Computed values

compound  symmetry  functional  result
ordered Hf0.5Zr0.5NI  Pmm2  r2SCAN+rVV10  theoretical smallest same-k valence-to-conduction gap with SOC 1.71 eV
KMo3S3  P6_3/m  r2SCAN  K 3p orbital occupancy per atom 6.0; centroid of the occupied K 3p PDOS (EF = 0) -15.18 eV; Mo 4d orbital occupancy per atom 5.1; centroid of the occupied Mo 4d PDOS (EF = 0) -3.41 eV; S 3p orbital occupancy per atom 4.7; centroid of the occupied S 3p PDOS (EF = 0) -4.47 eV
Cu4Te5O12Cl4  P4/n  r2SCAN+U  magnitude of ms(Cu) with SOC 0.68 μ_B
Ga2UCl6  P2_1/c  r2SCAN+U  closest U–Cl contact distance 2.61 Å; closest Ga–Cl contact distance 2.82 Å
Ca2In3Bi3  Pmmm  r2SCAN+rVV10  dNN(In–In) 3.25 Å; closest Ca–Bi contact distance 3.32 Å; closest In–Bi contact distance 3.40 Å
Pd3SnSb2  P21/m  r2SCAN  tin electric field gradient (Vzz) 10.7 ×10²¹ V/m²; (Vxx − Vyy)/Vzz at the Sn site 0.44
CaPd4Sn6  I-42m  r2SCAN  CIELAB lightness L* 80; a* value 1; b* value 0.00; CIELAB chroma C* 1
TlFeS2  C2/m  r2SCAN  effective mass of electrons 3.60 m_0